First-principles data

With r2SCAN on HSE06 geometries, we obtain for interstitial Al in alpha-Al2O3 (R-3c) (charge -2, spin 1/2, about C3 symmetry, nucleus: Al with 3 O at 1.89 Å, part of the defect and with the most spin) (remark: the state is in doubt; the isotropic part lacks core polarization) an isotropic ²⁷Al hyperfine coupling a of 445 MHz and an axial ²⁷Al hyperfine coupling b (A∥ = a + 2b) of 48.7 MHz.